Calculated properties

Crystal	Space group	Method	E_form [eV/atom]	experiment
W2YbLiO8	P2/c	RPBE	-2.25	-
wurtzite indium nitride	P63mc	revPBE	0.23	formation enthalpy = -4.6 kcal/mol (wurtzite, 298 K)